Calculated properties

## ReAl<sub>6</sub> [Cmcm], Ga at the Al position (site 2 of 3), site fraction 1/24
r2SCAN results
average DOS within approximately ±0.4 eV of the Fermi level: 0.232 states/eV per atom

## Ni<sub>4</sub>AuCuSn<sub>2</sub> [R-3m], Al at the Ni position (next to 3 Au, 1 Cu, 6 Ni and 4 Sn), site fraction 1/16
r2SCAN results
average DOS within approximately ±0.4 eV of the Fermi level: 0.466 states/eV per atom

## TaWS<sub>4</sub> [P-6m2], neutral W vacancy, 24 atoms per supercell
SCAN results
average DOS within approximately ±0.4 eV of the Fermi level: 0.599 states/eV per atom

## Pt<sub>5</sub>Rh<sub>3</sub> [I4/mmm], neutral Rh vacancy (next to 10 Pt and 2 Rh), (001)-oriented, in-plane biaxial strain of -0.5%, supercell size 32 atoms
PBEsol results
average DOS within approximately ±0.4 eV of the Fermi level: 1.545 states/eV per atom